Computed values

compound  space group  theory  result  measured
CaIrSn  P4/nmm  r2SCAN  450 nm reflectance 38 %; 550 nm reflectance 45 %; 633 nm reflectance 50 %; 650 nm reflectance 51 %  -
Pd2SnSe3  P-3m1  r2SCAN  average Bader charge of Pd 0.08 e; average Bader charge of Sn 0.87 e; average Bader charge of Se -0.34 e  -
Ba2BS6  P21/c  r2SCAN+rVV10  G 13.7 GPa; Young's modulus (Y) 35.9 GPa; Poisson's coefficient ν 0.31; density ρ 3.51 g/cm³; bulk modulus −V(∂P/∂V) 31.7 GPa; Ranganathan–Ostoja-Starzewski anisotropy index 0.64  -
Ti5AuGa4  P4/mmm  r2SCAN  N(EF) 0.61 per eV per atom  -
RbK2Na2As4  C2/m  r2SCAN+rVV10  dNN(As–As) 2.43 Å; first-neighbor distance r(Na–As) 2.98 Å; first-neighbor distance r(K–As) 3.36 Å; first-neighbor distance r(Rb–As) 3.67 Å  -
Sn6PSe3S2  C2/m  r2SCAN+rVV10  free-carrier plasma frequency 3.80 eV; vF,rms 7.23 ×10⁵ m/s; ρ0 × λ 25.7 ×10⁻¹⁶ Ω m²; minimum plasma energy ħω_p 3.58 eV; maximum Drude plasma frequency 4.02 eV; figure of merit ρλ along the optimal transport axis 23.1 ×10⁻¹⁶ Ω m²  -
Hf2RhGe2  P4/mbm  r2SCAN  mean interband ε″ (800–2500 nm) 22  -
ScNi2Au  P4/mmm  r2SCAN  main component Vzz of the EFG tensor at Sc 0.55 ×10²¹ V/m²; asymmetry parameter η of the Sc EFG tensor 0.00; abs(CQ) for Sc 2.93 MHz; highest nuclear quadrupole resonance frequency of scandium 0.628 MHz; main component Vzz of the EFG tensor at Ni -2.41 ×10²¹ V/m²; asymmetry parameter η of the Ni EFG tensor 0.69  -
Ti3VMo  P21/m  r2SCAN  C46 -0.6 GPa  -
InAlWO6  P-31c  r2SCAN  average QTAIM atomic volume of In 11.7 Å^3; average QTAIM atomic volume of Al 3.1 Å^3; average QTAIM atomic volume of W 8.5 Å^3; average QTAIM atomic volume of O 12.6 Å^3  -
Pb2(SO4)F2 (lead fluoride sulfate)  C2/c  r2SCAN shifted to the HSE06 gap + spin-orbit coupling  RI (long-wavelength limit) 1.91; ε_inf 3.64; n at 589 nm 1.95; long-wavelength refractive-index anisotropy 0.021; birefringence (λ = 589 nm) 0.023; Vd 30  refractive index 1.872 (grandreefite, single crystal, at 589 nm, least principal value)
Y2CuAu  Fm-3m  r2SCAN  calculated E_gap 0.00 eV  -
RbS2IO8  C2/m  r2SCAN  C11 10.9 GPa; C12 7.5 GPa; C13 10.0 GPa; C22 98.2 GPa; C23 13.5 GPa; C33 17.1 GPa  -
SrCoC  P21/c  r2SCAN  C_abs/V of a small sphere in water (400–700 nm) 18 μm²/μm³; C_abs/V of a small sphere in water (700–1350 nm) 5.1 μm²/μm³  -
SrAgPaS4  Imma  r2SCAN+rVV10  S 3p-band center vs. VBM (occupied states) -2.72 eV  -
Sc2TaIr9  P4/mmm  r2SCAN  Sc 3d contribution to N(EF) in states per eV per Sc atom 0.56; Ta 5d contribution to N(EF) in states per eV per Ta atom 0.52; Ir 5d contribution to N(EF) in states per eV per Ir atom 0.82  -
ordered Rb1.5Na0.5PaTe3  C2/m  HSE06  calculated direct gap Eg^dir 2.53 eV  -
ordered Hf1.5Zr0.5Rh  P4mm  r2SCAN  Hf 5d orbital occupancy per atom 3.0; Hf 5d-band center vs. EF (occupied states) -1.99 eV; Zr 4d orbital occupancy per atom 3.1; Zr 4d-band center vs. EF (occupied states) -1.84 eV; Rh 4d orbital occupancy per atom 8.3; Rh 4d-band center vs. EF (occupied states) -3.13 eV  -
SrBiCuSe3  P21/m  r2SCAN+rVV10  C46 -0.6 GPa  -
NbPd5Pt6  Immm  r2SCAN  Nb 4d contribution to N(EF) in states per eV per Nb atom 0.58; Pd 4d contribution to N(EF) in states per eV per Pd atom 1.06; Pt 5d contribution to N(EF) in states per eV per Pt atom 1.06  -
BaRh2Sn3  Cmcm  r2SCAN  C_abs/V of a small sphere in water (400–700 nm) 18 μm²/μm³; C_abs/V of a small sphere in water (700–1350 nm) 6.4 μm²/μm³  -
KBaInAs2  C2/m  r2SCAN+rVV10  formation energy -0.84 eV atom⁻¹  -
LuOCl (lutetium oxide chloride)  R-3m  r2SCAN+rVV10  abs(CQ) for O 1.01 MHz; highest nuclear quadrupole resonance frequency of oxygen 0.302 MHz; main component Vzz of the EFG tensor at Cl 0.65 ×10²¹ V/m²; asymmetry parameter η of the Cl EFG tensor 0.00; abs(CQ) for Cl 1.28 MHz; highest nuclear quadrupole resonance frequency of chlorine 0.638 MHz  -
YMg3Pt12  P4/mmm  r2SCAN  C_abs/V of a small sphere in water (400–700 nm) 12 μm²/μm³; C_abs/V of a small sphere in water (700–1350 nm) 4.9 μm²/μm³  -
Mg3PtGa3Si2  P-62m  r2SCAN  average Bader charge of Mg 1.62 e; average Bader charge of Pt -1.98 e; average Bader charge of Ga 0.12 e; average Bader charge of Si -1.63 e  -
BaTh(PO4)2  C2/c  HSE06  calculated E_gap 7.50 eV  -
AmBrCl2  Pm  r2SCAN+rVV10  μ_0M_s 0.67 T  -
Mg8PtCu2  C2/m  r2SCAN  C_abs/V of a small sphere in water (400–700 nm) 14 μm²/μm³; C_abs/V of a small sphere in water (700–1350 nm) 3.1 μm²/μm³  -
La3Ni2Si7  Cmmm  r2SCAN  width of the photon-energy range with hyperbolic dispersion 0.00 eV; mean interband ε″ (800–2500 nm) 38  -
C17H15NS  P21  r2SCAN+rVV10  hole effective mass mh* at 3° to the [101] axis 1.6 m₀; b-axis hole mass mh,b 4.5 m₀; hole effective mass mh* at 18° to the [10−1] axis 28 m₀  -
C4H10AuO2PSe2  Iba2  r2SCAN+rVV10 shifted to the HSE06 gap  na(589 nm) 2.01; refractive index along the b axis at 589 nm 1.97; n (E ∥ c, λ = 589 nm) 2.44  -
C12H22Cl2CoN2O12  P-1  r2SCAN+U+rVV10  N 2p orbital occupancy per atom 3.6; N 2p-band center vs. VBM (occupied states) -4.64 eV; H 1s orbital occupancy per atom 0.5; H 1s-band center vs. VBM (occupied states) -6.97 eV; Co 3d orbital occupancy per atom 7.2; Co 3d-band center vs. VBM (occupied states) -1.98 eV  -